{"compound": "reaction MoO2F2(g) + 2 H2(g) + 2/3 NH3(g) → Mo(s) + 1/3 N2(g) + 2 H2O(g) + 2 HF(g)", "method": "RPBE//rev-vdW-DF2", "remark": "this method missed its lab check, putting depositions too far uphill", "E_elec(products) − E_elec(reactants) [eV]": 1.26, "ΔG_rxn (200 °C, each gas at 1 bar) [eV]": 1.02, "ΔG_rxn (300 °C, each gas at 1 bar) [eV]": 0.91, "ΔG_rxn (400 °C, each gas at 1 bar) [eV]": 0.81}
{"compound": "the reaction Rh(Me-amd)(CO)2(g) → Rh(s) + CH3NCCH2(g) + HCN(g) + 2 CO(g) + 3/2 H2(g)", "system": "Me-amd: N,N'-dimethylacetamidinate", "method": "optB88-vdW//rev-vdW-DF2", "remark": "this method missed its lab check, putting depositions too far uphill", "E_elec(products) − E_elec(reactants) [eV]": 4.54, "ΔG_rxn (200 °C, each gas at 1 bar) [eV]": 0.91, "ΔG_rxn (300 °C, each gas at 1 bar) [eV]": 0.28, "ΔG_rxn (400 °C, each gas at 1 bar) [eV]": -0.36}
{"compound": "reaction Ru(dmpd)2(g) + 3 CH3CH(CH3)OH(g) → Ru(s) + 3 CH3C(CH3)O(g) + 7 C2H4(g)", "system": "dmpd: 2,4-dimethylpentadienyl", "method": "r2SCAN+rVV10//rev-vdW-DF2", "remark": "this method missed its lab check, putting depositions too far uphill", "E_elec(products) − E_elec(reactants) [eV]": 5.26, "ΔG_rxn (200 °C, each gas at 1 bar) [eV]": -0.47, "ΔG_rxn (300 °C, each gas at 1 bar) [eV]": -1.53, "ΔG_rxn (400 °C, each gas at 1 bar) [eV]": -2.58}
{"compound": "reaction Ir(acac)(CO)2(g) + 3 (CH3)2NNH2(g) → Ir(s) + 3 CH3NCH2(g) + 3 HCN(g) + 4 CO(g) + 13/2 H2(g)", "system": "acac: acetylacetonate", "method": "rev-vdW-DF2", "remark": "this method missed its lab check, putting depositions too far uphill", "E_elec(products) − E_elec(reactants) [eV]": 10.05, "ΔG_rxn (200 °C, each gas at 1 bar) [eV]": -0.58, "ΔG_rxn (300 °C, each gas at 1 bar) [eV]": -2.37, "ΔG_rxn (400 °C, each gas at 1 bar) [eV]": -4.17}